Simulation summary

formula, symmetry, system, method, calculated band gap [eV], experiment
monoclinic Ir2SbAsS2, "P21, no. 4", -, PBE, 1.18, -
ferroelectric NbLiO3, "R3c, no. 161", -, vdW-DF2, 3.44, "optical gap = 3.68 eV (direct, stoichiometric composition)"
(100)-oriented anti-Ruddlesden-Popper Ca4P2O surface, -, 4.5-Å-thick slab, PBEsol0, 2.31, -
(11-20)-oriented delafossite CuLaO2 surface, "R-3m, no. 166", 3.8-Å-thick slab, HSE06, 3.63, -